DFT results

* Ba2AcIrO6 (C2/m): DFT-r2SCAN total magnetic moment per atom 0.0 μB/atom
* Ta4FeSi3 (I4/mcm, No. 140): DFT-r2SCAN total magnetic moment per atom 0.3 μB/atom
* V6GaSn (Pm-3, No. 200): DFT-r2SCAN total magnetic moment per atom 0.0 μB/atom
* BiMg2ZrO6 (R3, No. 146): DFT-r2SCAN total magnetic moment per atom 0.1 μB/atom